First-principles data

Q: What does r2SCAN give for V₂S₅ [Pbam, #55] (at 1.5 GPa) (remark: doubtful: it includes the strain energy of another functional's geometry)?
A: The enthalpy relative to the I4/mmm phase is -151.9 meV atom⁻¹.